## orthorhombic CsTb2CuSe4 in Cmcm
DFT (r2SCAN) results
formation energy from the elements: -1.75 eV atom⁻¹

## orthorhombic Cr3Ir7 in Amm2
DFT (r2SCAN) results
formation energy from the elements: -0.19 eV atom⁻¹